When gaseous SiPhF2 (name: difluoro(phenyl)silicon) is calculated with ωB97M-V//ωB97X-D3(BJ), the Si 3p character of the orbital vacated on vertical ionization is 39 %, the Si 3s character of the orbital vacated on vertical ionization is 22 %, the C 2p character of the orbital vacated on vertical ionization is 19 %, the F 2p character of the orbital vacated on vertical ionization is 11 %, the ionized-orbital character not attributable to occupied free-atom shells (vertical ionization) is 5 % and the RMS radius of the orbital vacated by vertical ionization is 1.9 Å.
We ran ωB97M-V//ωB97X-D3(BJ) on gaseous Si(iBu)Cl2 (name: dichloro(isobutyl)silicon) and found that its Si 3p character of the orbital vacated on vertical ionization is 42 %, its Cl 3p character of the orbital vacated on vertical ionization is 22 %, its Si 3s character of the orbital vacated on vertical ionization is 18 %, its C 2p character of the orbital vacated on vertical ionization is 9 %, its ionized-orbital character not attributable to occupied free-atom shells (vertical ionization) is 5 % and its RMS radius of the orbital vacated by vertical ionization is 1.9 Å.
We ran ωB97M-V//ωB97X-D3(BJ) on gaseous Si(SiCl3)Cl (name: chloro(trichlorosilyl)silicon) and found that its Si 3p character of the orbital vacated on vertical ionization is 47 %, its Cl 3p character of the orbital vacated on vertical ionization is 30 %, its Si 3s character of the orbital vacated on vertical ionization is 17 %, its ionized-orbital character not attributable to occupied free-atom shells (vertical ionization) is 6 % and its RMS radius of the orbital vacated by vertical ionization is 2.1 Å.
When gaseous Si(SiH3)F3 (name: trifluoro(silyl)silane) is calculated with ωB97M-V//ωB97X-D3(BJ), the Si 3p character of the orbital vacated on vertical ionization is 48 %, the F 2p character of the orbital vacated on vertical ionization is 23 %, the H 1s character of the orbital vacated on vertical ionization is 12 %, the Si 3s character of the orbital vacated on vertical ionization is 10 %, the ionized-orbital character not attributable to occupied free-atom shells (vertical ionization) is 7 % and the RMS radius of the orbital vacated by vertical ionization is 1.8 Å.
We ran ωB97M-V//ωB97X-D3(BJ) on gaseous SiMe(vinyl) (name: methyl(vinyl)silicon) and found that its Si 3p character of the orbital vacated on vertical ionization is 49 %, its Si 3s character of the orbital vacated on vertical ionization is 25 %, its C 2p character of the orbital vacated on vertical ionization is 13 %, its H 1s character of the orbital vacated on vertical ionization is 7 % and its RMS radius of the orbital vacated by vertical ionization is 1.7 Å.
We ran ωB97M-V//ωB97X-D3(BJ) on gaseous SiHMe (name: hydrido(methyl)silicon) and found that its Si 3p character of the orbital vacated on vertical ionization is 53 %, its Si 3s character of the orbital vacated on vertical ionization is 24 %, its H 1s character of the orbital vacated on vertical ionization is 11 %, its C 2p character of the orbital vacated on vertical ionization is 8 % and its RMS radius of the orbital vacated by vertical ionization is 1.6 Å.
When gaseous SiHFI (name: fluoroiodosilyl radical) is calculated with ωB97M-V//ωB97X-D3(BJ), the Si 3p character of the orbital vacated on vertical ionization is 43 %, the I 5p character of the orbital vacated on vertical ionization is 23 %, the Si 3s character of the orbital vacated on vertical ionization is 18 %, the H 1s character of the orbital vacated on vertical ionization is 6 %, the F 2p character of the orbital vacated on vertical ionization is 6 % and the ionized-orbital character not attributable to occupied free-atom shells (vertical ionization) is 4 %.
When gaseous SiH2(nBu) (name: butyldihydridosilicon) is calculated with ωB97M-V//ωB97X-D3(BJ), the Si 3p character of the orbital vacated on vertical ionization is 74 %, the Si 3s character of the orbital vacated on vertical ionization is 9 %, the H 1s character of the orbital vacated on vertical ionization is 9 %, the C 2p character of the orbital vacated on vertical ionization is 5 % and the RMS radius of the orbital vacated by vertical ionization is 1.7 Å.